Crystal & Space group & System & Functional & Result \\
\hline
orthorhombic Co2Fe2Ni3Pd & Pmm2 & +2% biaxial strain in the (001) plane & GGA-PBEsol & DOS near EF (about ±0.2 eV) 0.767 states/eV per atom; near-EF spin polarization -57.77 %; maximum site-projected spin moment 2.930 Bohr magnetons; energy relative to the unstrained structure 6.846 meV/atom; mean in-plane stress σ∥ (positive = tensile) 4.757 GPa \\
HfSe2SnTe2 & - & atomically thin sheet & GGA-PBE & DOS near EF (about ±0.2 eV) 0.267 states/eV per atom \\